Simulation summary

With DFT (r2SCAN), we obtain for Ag substituting for Sc in Sc2C in P-3m1 (12.5% Ag) a lattice constant a of 3.306 Å, a lattice constant c of 5.549 Å, a mean distance from the doped site to its 3 nearest neighbours of 2.415 Å and a change in volume per atom of -3.043 %.
Calculations on In2Al2NP3 in No. 25 with DFT (r2SCAN) yield a lattice constant a of 3.887 Å, a lattice constant b of 7.671 Å and a lattice constant c of 5.354 Å.
With DFT (r2SCAN), we obtain for a Mn(V) center in ScV2B6 in No. 191 (sublattice concentration 1/12) (remark: doubtful) a lattice constant a of 5.233 Å.
With DFT (r2SCAN), we obtain for YAgS2 in P-421m a lattice constant a of 6.545 Å and a lattice constant c of 4.092 Å.